Simulation summary

[PBEsol (partly with r²SCAN force constants) + T-matrix and Boltzmann transport] elemental silicon (Si), Au at an interstitial site, +1 charge state, 1 × 10²⁰ defects per cm³, excluding phonon scattering by free carriers (remark: the same calculation in r2SCAN missed its lab check on dopants that give free carriers; from a small supercell, whose images affect the defect strongly; rough, as an atom is too loosely held to be harmonic): mean defect-induced phonon scattering rate at 1 THz = 2.1 ns⁻¹, mean defect-induced phonon scattering rate at 1.5 THz = 50 ns⁻¹, mean defect-induced phonon scattering rate at 2 THz = 380 ns⁻¹, mean defect-induced phonon scattering rate at 3 THz = 98 ns⁻¹, mean defect-induced phonon scattering rate at 4 THz = 120 ns⁻¹, mean defect-induced phonon scattering rate at 6 THz = 110 ns⁻¹
[scalar-relativistic r²SCAN] isolated system of one neutral lithium atom and one neutral calcium atom, in the lowest electronic state located: HOMO energy at 0.07 Å = -3.72 eV, HOMO energy at 0.1 Å = -3.31 eV, HOMO energy at 0.125 Å = -3.52 eV, HOMO energy at 0.15 Å = -3.47 eV, HOMO energy at 0.2 Å = -3.41 eV, HOMO energy at 0.25 Å = -3.35 eV
[optB88-vdW//r²SCAN+rVV10] clean Mo(110) surface, reaction [C4H9O3P]H* + Hf(NMe2)4 → [C4H9O3P]Hf(NMe2)3* + HNMe2 (Hf(NMe2)4 = tetrakis(dimethylamido)hafnium) at a full inhibitor layer of butylphosphonic acid (bound by BuPO3H2 → PC4H10O3* + ½ H2; 5.9 per nm²), less one molecule per cell,, surface cell area 1.54 nm² (remark: not checked against measurements; a structure isn't fully relaxed; from a constrained structure, not a true saddle; the reference layer relaxed to a lower form): ΔE‡ relative to the separated reactants = 3.19 eV, activation energy E_a referenced to the adsorbed state = 4.01 eV
[r²SCAN] amorphous InGaZnO4 (cooled at 270 K/ps), O atom (bonded to 2 In and 1 Zn; 3.45 Å from the defect) at an O vacancy holding one H (charge -1; as H on metal; the missing O was bonded to 1 In and 3 Zn; nearest metals In at 1.6 Å, In at 1.8 Å, Zn at 2.0 Å, Zn at 3.6 Å and In at 3.9 Å) (remark: such values missed their lab check; a learned potential made the glass; metals trap two of the electrons, and in HSE06 such forms are almost never as stable as charge +1; includes a lasting rearrangement of the glass): ¹⁷O C_Q = 3.60 MHz, asymmetry η_Q of the quadrupole coupling tensor = 0.89
[r²SCAN+rVV10] organosilicate glass (SiCOH) with one methyl group to each Si (modelled as Si22C22O33H66), reaction Si-O + HF → Si-F + H-O of one molecule with one Si-O bond, at one 1.63 Å bond picked for a low transition state, with the attacked Si bonded to 3 O and 1 C, and the leaving O to 2 Si at an angle of 132° to the bond (remark: not checked against measurements; the glass is a bond-switching model): E(pre-reaction complex) − E(empty glass) − E(free molecule) = -0.55 eV
[scalar-relativistic CCSD(T)] isolated system of one neutral boron atom and one neutral chromium atom, lowest state found, referenced to the free atoms (remark: not checked against measurements): E_int at R = 0.35 Å = 743.3 eV, E_int at R = 0.4 Å = 532.4 eV, E_int at R = 0.45 Å = 393.9 eV, E_int at R = 0.5 Å = 296.7 eV, E_int at R = 0.6 Å = 168.3 eV, E_int at R = 0.7 Å = 94.10 eV
[PBE0-D3(BJ)] the gas-phase reaction BH2(vinyl) → BH + C2H4 (remark: not checked against measurements): ΔH(298 K) of reaction = 398.2 kJ/mol, reaction entropy at 298 K and 1 bar = 126 J/(mol K)
[r²SCAN] Si dangling bond (three Si back bonds) near the interface of HfO2/SiO2/Si(001), 0.6 Å into the Si from interface 4, the lower (001) face of Si against SiO2, total charge 0, reaction: Si-H + H2O → Si-OH + H2 (remark: one path at one site in one model; an end point may not be fully relaxed; the path dips below its start; not checked against measurements): E_TS − E_IS = 1.54 eV
[rev-vdW-DF2//r²SCAN+rVV10] clean Ru(0001) surface, reaction SiH3(NiPr2) → SiH3* + NiPr2* (SiH3(NiPr2) = (diisopropylamino)silane), surface cell area 1.01 nm² (remark: not checked against measurements): E(adsorbed products) − E(separated reactants) = -3.37 eV
[LC-ωPBE-D3(BJ)/SMD//B3LYP-D4 with no outer waters] the aqueous conversion of [TeO2(OH)]⁻ (trigonal pyramidal, singlet) to [Te(OH)5]⁻ (square pyramidal, singlet), balanced by liquid water (remark: not checked against measurements): ΔG°(25 °C) = 47.1 kJ/mol
[transition-state theory on HSE06-D3(BJ)//r²SCAN+rVV10] amorphous SiO2 surface bearing 4.1 OH groups per nm², reaction O-[C6H12BO2]* + MoO2Cl2 → O-MoOCl2(O[C6H12BO2])* at a full inhibitor layer of pinacolborane (bound by HBpin + H* → BC6H12O2* + H2; 2.8 per nm²), 10 Pa gas pressure, 1.45 nm² cell (remark: not checked against measurements; an unconfirmed saddle; one patch of a glass that a learned potential made; the product can fall back, so it assumes a further step that takes 1 s; the reference layer relaxed to a lower form; the slab has a lower form; with estimated vibrations): log10(r_net / s⁻¹) per site at 250 °C, competing reactions neglected = -12.8, log10(r_net / s⁻¹) per site at 400 °C, competing reactions neglected = -12.9, log10(r_net / s⁻¹) per site at 550 °C, competing reactions neglected = -13.0
[CCSD(T)//ωB97X-D3(BJ)] gas-phase negative ion formation via e⁻ + P(O)H → PO⁻ + H (remark: not checked against measurements): thermochemical threshold at 0 K = 1.73 eV
[HSE] HfO2:(La,Ta) in the polar Pca2₁ phase, on 6.25% and 6.25% of cation sites respectively, 0 GPa, Hf28La2Ta2O64 quasirandom supercell, single configuration (remark: not checked against measurements): tr(ε_∞)/3 = 4.46
[transition-state theory on HSE06-D3(BJ)//r²SCAN+rVV10] non-crystalline Si3N4 with 4.3 surface NH2 and 4.3 surface NH per square nanometer, reaction NH2* + benzotriazole → C6H4N3* + NH3, 10 Pa gas pressure, 1.16 nm² cell (remark: not checked against measurements; its edge-sharing tetrahedra may be unusually reactive; one patch of a glass that a learned potential made; the slab has a lower form): Arrhenius desorption energy E_des of the gaseous product, T = 250 °C = 0.42 eV, log10 of the desorption rate constant of the gaseous product in s⁻¹ at 250 °C = 10.8
[HSE] monoclinic hafnium(IV) oxide, N replacing O complexed with Al replacing Hf, charge -1, spin 1/2, on the O site with 3 Hf at a mean 2.08 Å, about C1 symmetry, nucleus: N with 1 Al at 1.99 Å and 2 Hf at 2.17 to 2.20 Å, part of the defect and with the most spin (remark: this charge is never the stable one): principal component of A(¹⁴N) with the smallest absolute value = -17.1 MHz, intermediate-magnitude principal value of the ¹⁴N hyperfine tensor = -17.5 MHz, ¹⁴N HFC tensor principal value of greatest magnitude = 95.3 MHz, core contribution to A_iso(¹⁴N) = -37.8 MHz
[optB88-vdW//rev-vdW-DF2] TiSi2 in Fddd, (010) surface, outer planes as cut: Ti/Si/Si/Ti at depths of 0.0/0.7/1.4/2.1 Å, axes: 4.8 × 8.3 × 8.5 Å (remark: not checked against measurements; in this method the crystal is unstable against its neighbouring phases): surface energy γ (at mid-range chemical potentials) = 2.50 J m-2